According to PBEsol, AgCu4Ru3 (space group No. 8) has a V/N of 13.0 A^3/atom.

According to HSE06, C4Cr4U (space group No. 87) has a D(E) averaged from about 0.2 eV below to about 0.2 eV above E_F of 0.435 states/eV per atom.

According to LDA, HfS3Se3Zr2 (space group No. 146) has an average electron effective mass of 0.55 m₀.

According to BEEF-vdW, AuNi4Pt5 (space group No. 123) (remark: doubtful: it includes the strain energy of another functional's geometry) has a formation energy of -0.02 eV atom⁻¹.

According to HSE06, BaSrGe4O6 (space group Amm2) has a calculated direct gap E_g,dir of 2.275 eV and a hole effective mass (harmonic mean over directions) of 0.470 m₀.

At the TASK level, ordered Ga0.5Al0.5Sb0.25As0.75 (space group No. 156) shows a calculated direct gap E_g,dir of 0.880 eV.

According to LDA, ordered Zr1.5Ti0.5CSn (space group No. 156) (+3.6% uniaxial deformation along [11-20]) has a D(E) averaged from about 0.2 eV below to about 0.2 eV above E_F of 0.438 states/eV per atom.

According to LDA, Mo4Ti5 (space group No. 164) has a D(E) averaged from about 0.2 eV below to about 0.2 eV above E_F of 1.194 states/eV per atom.